DFT results

1. trigonal Hf₃Se₈Sn in P-3m1, trigonal: optB88-vdW density of states within about 0.4 eV of the Fermi level 0.171 states/eV per atom
2. trigonal Ge₁₁Si in P3m1, trigonal: rSCAN calculated gap between filled and empty levels 0.000 eV